Simulation summary

With r2SCAN+rVV10, we obtain for the reaction Si-O + NH3 → Si-NH2 + H-O of one molecule with one Si-O bond in amorphous La2Si2O7 (at one 1.61 Å bond picked as typical, with the attacked Si bonded to 4 O, and the leaving O to 1 Si and 2 La at angles of 95° and 139° to the bond) (remark: this method missed its lab check on reaction energies; a learned potential made the glass; other bonds change too; the search is unsure in glasses with a metal; the attacked bond doesn't fully break) an energy of reaction from the separated gas molecule and glass, negative when energetically favored of 0.80 eV.

Calculations on the clean Rh(100) surface after uptake of 27.9 H atoms/nm² (1.15 nm² surface cell) with RPBE//r2SCAN+rVV10 (remark: r2SCAN+rVV10 missed its lab check on level shifts; r2SCAN+rVV10's magnetism here may be an artefact) yield a work function of 4.74 eV and a change in work function from the unmodified surface of -0.19 eV.

Calculations on the reaction Si-O + NH3 → Si-NH2 + H-O of one molecule with one Si-O bond in amorphous phase of Zn₂SiO₄ (single site picked for low TS energy, d(Si–O) = 1.63 Å, attacked Si coordination 4 O, leaving O coordination 1 Si + 2 Zn, angles to the bond at that O = 112°, 141°) with r2SCAN+rVV10 (remark: barely checked against measurements; a learned potential made the glass; other bonds change too; probably about 0.2 eV too low, to judge by coupled cluster on molecules; the search is unsure in glasses with a metal; the attacked bond doesn't fully break; includes a lasting rearrangement of the glass) yield an ETS (vs. free gas + empty glass) of 0.56 eV.

With harmonic transition-state theory on RPBE//rev-vdW-DF2, we obtain for the dissociation of adsorbed SiF₃CH₃ into adsorbed CH₃ and SiF₃ on the Si-terminated Mo₅Si₃(110) surface (remark: the reactant is unbound in this method, so this means little) a log10 of the forward rate constant in s⁻¹ at 200 °C of -11.8, a log10 of the forward rate constant in s⁻¹ at 300 °C of -7.8 and a log10 of the forward rate constant in s⁻¹ at 400 °C of -5.0.

With HSE06, we obtain for an O vacancy with added S near the interface of SiO2 on the polar faces of 4H-SiC (0.7 Å into the amorphous SiO2 from interface 2, the C face, (000-1), of 4H-SiC against SiO2) (remark: one site in one model; this method missed its lab check) an isotropic C-13 hyperfine coupling of the atom with the largest spin density, charge state -1 of 209.2 MHz.

With PBE0-D3(BJ)/SMD//B3LYP-D4 with 12 explicit outer waters, we obtain for the aqueous reduction [TiCl₃(OH)(H₂O)₂] + H⁺ + e⁻ → [TiCl₃(H₂O)₃] (remark: the method's mean absolute error on like measurements is 0.19 V) an E°_red (vs. SHE) of 0.20 V.

With r²SCAN, we obtain for an In atom (neighbours O at 2.08, 2.12, 2.19, 2.21, 2.21 and 2.45 Å; nearest metal Ga at 3.28 Å; 5.79 Å from the defect) at an O vacancy holding one H (charge 0; as H on metal; the missing O was bonded to 1 In and 2 Ga; nearest metals Ga at 1.7 Å, Ga at 1.9 Å, Ga at 3.0 Å, Ga at 3.2 Å and In at 3.3 Å) in In-Ga-O in the amorphous phase (In:Ga at. ratio 1:2) (remark: a learned potential made the glass; it may ionize in a larger cell; this form is never the stable one in HSE06) a l = 0 component of the spin population in the atom's PAW augmentation sphere of 0.004 electrons, a l = 1 projected spin population in the atom's PAW augmentation sphere of 0.001 electrons and a d-orbital spin population in the atom's PAW sphere of 0.001 electrons.

With r2SCAN+rVV10, we obtain for the band of the C-H stretch of CH3 bonded to N (the lower in wavenumber of 2 such; one mode per cell) at the reacting site after the step SiMe3(NMe2) → SiMe3* + NMe2* on bare Al(111) (1.1 nm² cell) (remark: such values missed their lab check in r2SCAN+rVV10; the product may have lower forms) a ν̃_harm of 2907 cm-1, an anharmonic frequency (Morse estimate) of 2772 cm-1 and a harmonic band position after H → D exchange of 2093 cm-1.